{"compound": "m-zirconium dioxide", "system": "Al on the Zr site complexed with an interstitial H atom, charge 0, C1 symmetry, local vibrational mode: the highest of 2, mainly a stretch of O-H", "method": "r²SCAN", "anharmonic fundamental wavenumber without mode coupling [cm^-1]": 3485, "ν_anh(0→2) [cm^-1]": 6804, "anharmonic fundamental frequency with H replaced by D [cm^-1]": 2566, "anharmonic isotopic frequency ratio ν_H/νD": 1.358, "relative anharmonic correction to the harmonic frequency [%]": -4.4}
{"compound": "β-silicon nitride", "space_group": "P63/m", "system": "C on the Si site complexed with an interstitial H atom, charge -1, Cs symmetry, local vibrational mode: the highest of 4 found about its light atoms, mainly a stretch of C-H", "method": "r²SCAN", "remark": "the defect has a further local mode, which wasn't calculated", "anharmonic fundamental wavenumber without mode coupling [cm^-1]": 2882, "ν_anh(0→2) [cm^-1]": 5623, "anharmonic fundamental frequency with H replaced by D [cm^-1]": 2148, "anharmonic isotopic frequency ratio ν_H/νD": 1.342, "relative anharmonic correction to the harmonic frequency [%]": -4.7}
{"compound": "alpha-quartz SiO2", "space_group": "P3221", "system": "interstitial H next to interstitial O, charge 0, C1 symmetry, local vibrational mode: the highest of 2, mainly a stretch of O-H", "method": "r²SCAN", "anharmonic fundamental wavenumber without mode coupling [cm^-1]": 3337, "ν_anh(0→2) [cm^-1]": 6454, "anharmonic fundamental frequency with H replaced by D [cm^-1]": 2474, "anharmonic isotopic frequency ratio ν_H/νD": 1.349, "relative anharmonic correction to the harmonic frequency [%]": -5.7}
{"compound": "4H-SiC", "space_group": "P63mc", "system": "Cl on C's site next to interstitial H, 4H polytype, charge +2, Cs symmetry, local vibrational mode: the highest of 3, mainly a stretch of Si-H", "method": "r²SCAN", "remark": "the structure may be metastable in r2SCAN", "anharmonic fundamental wavenumber without mode coupling [cm^-1]": 2264, "ν_anh(0→2) [cm^-1]": 4481, "anharmonic fundamental frequency with H replaced by D [cm^-1]": 1630, "anharmonic isotopic frequency ratio ν_H/νD": 1.389, "relative anharmonic correction to the harmonic frequency [%]": -2.1}
{"compound": "diamond cubic Si", "space_group": "Fd-3m", "system": "interstitial C next to interstitial H, charge 0, C1 symmetry, local vibrational mode: the highest of 7, mainly a stretch of C-H", "method": "r²SCAN", "anharmonic fundamental wavenumber without mode coupling [cm^-1]": 2796, "ν_anh(0→2) [cm^-1]": 5435, "anharmonic fundamental frequency with H replaced by D [cm^-1]": 2080, "anharmonic isotopic frequency ratio ν_H/νD": 1.344, "relative anharmonic correction to the harmonic frequency [%]": -5.1}